Computed values

Ca2CdN2 (I4/mmm) by DD-RSH-CAM with spin-orbit coupling → calculated difference between the lowest direct and fundamental band gaps (E_dir − Eg) in DD-RSH-CAM 0.72 eV
zinc aluminate spinel by DD-RSH-CAM with spin-orbit coupling → calculated difference between the lowest direct and fundamental band gaps (E_dir − Eg) in DD-RSH-CAM 0.00 eV
ordered MgSe0.75S0.25 (P-43m, #215) by DD-RSH-CAM with spin-orbit coupling → calculated difference between the lowest direct and fundamental band gaps (E_dir − Eg) in DD-RSH-CAM 0.00 eV
MgHfO3 (R-3) by DD-RSH-CAM with spin-orbit coupling → calculated difference between the lowest direct and fundamental band gaps (E_dir − Eg) in DD-RSH-CAM 0.00 eV
Mg2ZnS3 (Cmc21, #36) by DD-RSH-CAM with spin-orbit coupling → calculated difference between the lowest direct and fundamental band gaps (E_dir − Eg) in DD-RSH-CAM 0.00 eV
ordered Mg0.25Cd0.25Zn0.5Te (I-42m, #121) by DD-RSH-CAM with spin-orbit coupling → calculated difference between the lowest direct and fundamental band gaps (E_dir − Eg) in DD-RSH-CAM 0.00 eV
Ca3UO6 (R-3) by DD-RSH-CAM with spin-orbit coupling → calculated difference between the lowest direct and fundamental band gaps (E_dir − Eg) in DD-RSH-CAM 0.00 eV
cotunnite titania by DD-RSH-CAM → calculated difference between the lowest direct and fundamental band gaps (E_dir − Eg) in DD-RSH-CAM 0.08 eV
CsKSe3 (Cmc21, #36) by DD-RSH-CAM with spin-orbit coupling → calculated difference between the lowest direct and fundamental band gaps (E_dir − Eg) in DD-RSH-CAM 0.13 eV
CaZn2N2 (P-3m1, #164) by DD-RSH-CAM with spin-orbit coupling → calculated difference between the lowest direct and fundamental band gaps (E_dir − Eg) in DD-RSH-CAM 0.00 eV
Al6C3N2 (R-3m, #166) by DD-RSH-CAM → calculated difference between the lowest direct and fundamental band gaps (E_dir − Eg) in DD-RSH-CAM 0.82 eV
Al5As3Se3 (Pmm2, #25) by DD-RSH-CAM with spin-orbit coupling → calculated difference between the lowest direct and fundamental band gaps (E_dir − Eg) in DD-RSH-CAM 0.00 eV